Computed values

According to HISS, the (010) surface of AgSn2As3 [Cc] (19.2 Å film) has a calculated smallest direct gap of 0.337 eV.
According to HSE06, a neutral Cd-on-Mg antisite defect (Cd_Mg) in ordered Mg0.25Cd0.25Zn0.5Se [P3m1] (32-atom supercell, referenced to the pure elements) has a formation energy of 1.34 eV.
According to BEEF-vdW, Ni at the S position (Ni_S) in 2H-gallium monosulfide (1 out of 16) (remark: doubtful: it includes the strain energy of another functional's geometry) has a substitution energy of 3.06 eV.
At the r2SCAN-L level, a 2D sheet of CdSn2O2Br2 [C2/m] (thickness of 2 layers) shows an electron affinity of 3.48 eV.